First-principles data

At the r²SCAN level, Zr$_{5}$Si$_{3}$B [P6$_{3}$/mcm, hexagonal] shows an absorption of a small sphere in water (400 to 700 nm) of 11 μm²/μm³ and an absorption of a small sphere in water (700 to 1350 nm) of 6.1 μm²/μm³. According to r²SCAN, Y$_{4}$ScIr$_{5}$ [P4/mmm, tetragonal] (remark: metallic, and in good metals electrons carry most of the heat) has a bulk over shear modulus of 2.84, a longitudinal sound speed of 4.27 km/s, a transverse sound speed of 2.09 km/s, a mean sound speed of 2.35 km/s, a Debye temperature of 261 K and a minimum lattice thermal conductivity of 0.65 W/(m K). According to HSE06, La$_{6}$ZnGe$_{2}$S$_{14}$ [P3, trigonal] has a theoretical band gap of 2.85 eV. At the r2SCAN+rVV10 level, In$_{2}$Pa$_{2}$Se$_{5}$ [Cmce, orthorhombic] shows a mean Bader charge (In) of 0.66 e, a mean Bader charge (Pa) of 1.98 e and a mean Bader charge (Se) of -1.06 e.